First-principles data

compound	symmetry	system	method	remark	result
TiSnO3	P2_1/m	free holes	HSE06+SOC	-	maximum S²σ/τ at 300 K 8.8 ×10¹⁰ W/(m K² s); maximum S²σ/τ at 600 K 21 ×10¹⁰ W/(m K² s); maximum S²σ/τ at 900 K 32 ×10¹⁰ W/(m K² s)
LiLaP4O12	C2/c	n-type carriers	r2SCAN+SOC	The electrons are so heavy that they may hop rather than move in bands, which the calculation assumes	300 K Seebeck coefficient when doped to 1e+18 carriers per cubic centimeter -855 uV/K; 300 K Seebeck coefficient when doped to 1e+19 carriers per cubic centimeter -657 uV/K; 300 K Seebeck coefficient when doped to 1e+20 carriers per cubic centimeter -458 uV/K; 300 K Seebeck coefficient when doped to 1e+21 carriers per cubic centimeter -257 uV/K